First-principles data

Tl2Ni(SO4)2·6H2O (space group #14)
functional: r²SCAN+U
elastic stiffness constant C44: 9.1 GPa
elastic stiffness constant C55: 14.0 GPa
elastic stiffness constant C66: 5.7 GPa
elastic stiffness constant C15: -6.3 GPa
elastic stiffness constant C25: 0.4 GPa
elastic stiffness constant C35: -1.7 GPa

SbP2O7 (space group #14)
functional: r2SCAN meta-GGA
effective mass of holes at 2° to the a-axis: 19 m0
effective mass of holes at 2° to the ab-plane normal: 29 m0